Ir1 O8 Ti2 W1 (Cmm2), +0.75% axial strain in the [001] direction by PBEsol => density of states within about 0.4 eV of the Fermi energy 0.216 states/eV per atom, total energy per atom referenced to zero strain 0.440 meV per atom, uniaxial normal stress (compression negative) 1.817 GPa
Co1 Fe2 Ni1 Pt1 (P4mm) by PET-OMat-S (machine-learned potential) => ΔH<sub>f</sub> -0.06 eV atom⁻¹
Hf1 Pt1 S3 Te1 (P3m1), +4.5% axial strain in the [0001] direction by rev-vdW-DF2 (remark: doubtful: the gap is so narrow that the bands may be inverted) => m<sub>e</sub>* 0.61 m₀
Ni3Li (Pmm2) by LDA (remark: without LO-TO splitting) => top zone-centre optical mode 500 cm-1